Computed values

crystal, symmetry, method, number of 6s electrons per bismuth atom in filled states, mean energy of the filled bismuth 6s states measured from the valence band edge [eV], number of 6p electrons per bismuth atom in filled states, mean energy of the filled bismuth 6p states measured from the valence band edge [eV], number of 5s electrons per antimony atom in filled states, mean energy of the filled antimony 5s states measured from the valence band edge [eV]
Bi₃Mg₂Sb₃O₁₄, R3̄m, r2SCAN meta-GGA, 1.9, -8.19, 1.2, -3.79, 0.7, -8.55